Si0.5Ge0.5(100)-(2×1), with one Cl on each dimer atom, reaction BCl3 → BCl2* + Cl* (with further changes of bonds, opening one of the surface's Si-Ge bonds), 1.22 nm² cell
functional: HSE06-D3(BJ)//r²SCAN+rVV10
remark: not checked against measurements; one random arrangement of the alloy; other bonds change too
reaction energy (from the separated reactants to the adsorbed products): 0.86 eV

the reaction CH4* → CH3* + H* on Pt(111)
functional: optB88-vdW//rev-vdW-DF2
remark: not checked against measurements
reaction energy (each species adsorbed separately): -0.03 eV